Computed values

Formula  Space group  Case  Functional  Remark  Result
SiH2(NMe2)2 adsorbed on bare W(110)  -  associative (non-dissociative) adsorption at 0.88 nm⁻²  rev-vdW-DF2  the same calculation in r2SCAN+rVV10 missed its lab check  adsorption energy (negative if bound) -3.48 eV
(Zn, Si)-codoped w-AlN with Zn on 16.7% and Si on 16.7% of cation sites  -  σ = 0, monodomain, single SQS configuration, Al32Zn8Si8N48  DFT-r2SCAN  the same calculation in r2SCAN+rVV10 missed its lab check  piezoelectric constant d33 3.9 pm/V; piezoelectric constant d31 -1.7 pm/V; piezoelectric constant d15 -2.6 pm/V; piezoelectric constant d33,f of a clamped film (along c) 2.95 pm/V
wurtzite Ga0.75Sc0.25N containing 16.7 at.% lutetium relative to total cations  -  stress-free, single Ga28Sc12Lu8N48 special quasirandom structure, lowest-barrier path found without constraints for polarization reversal in 48 formula units  DFT (LDA)  not checked against measurements  switching barrier 64.6 meV per formula unit
Li2AgAl  F-43m, No. 216  -  RPBE + Boltzmann transport with electron-phonon scattering  the same calculation in r2SCAN missed its lab check on Hall coefficients for a constant mean free path  ordinary weak-field Hall coefficient at 295 K (negative if electron-like) 1.09 ×10⁻¹⁰ m³/C; phonon-limited Hall mobility at 295 K 15 cm²/(V s)
CH3 adsorbed on CH2CHCH2-precovered Rh(111) with 3.0 CH2CHCH2 per nm²  -  slab cell with a surface area of 1.01 nm²  rev-vdW-DF2  -  net Bader charge on the adsorbate -0.18 e; work function change on adsorption 0.09 eV; highest harmonic wavenumber of the adsorbate 2996 cm-1
gas-phase dissociative ionization e⁻ + GeH(NMe2)2 → GeH(NMe2) + NMe2⁺ + 2 e⁻  -  -  PBE0-D3(BJ)//ωB97X-D3(BJ)  not checked against measurements; a ground state's spin is unsure; the ion is taken intact, though it has a lower isomer  thermochemical threshold energy at 0 K 9.96 eV
amorphous InGaZnO4  -  hydroxyl's H at interstitial H (charge -1; with two electrons trapped on metals)  DFT-r2SCAN  such values missed their lab check, which had only other elements; a learned potential made the glass; some sites may ionize in a larger cell; some sites aren't minima in HSE06; most sites include a lasting rearrangement of the glass; most sites are probably less stable than at charge +1  size of the quadrupole coupling C_Q of ²H (mean over the 14 sites where its O is bonded to 1 In and 2 Zn) 0.257 MHz
SiO2 on 4H-SiC(0001) and (000-1) (model 4)  -  Si atom (bonded to 4 C at 1.78 to 1.92 Å; 1.8 Å from the defect's centre; 1.4 Å into the 4H-SiC from the interface at the C face (000-1) of 4H-SiC) at a C dangling bond (backed by three Si) (charge -1; 0.9 Å into the 4H-SiC from the interface at the C face (000-1) of 4H-SiC) in a stack  DFT-HSE06  one small model of the interface  intrinsic-atomic-orbital (IAO) charge of Si (ground state) 1.05 e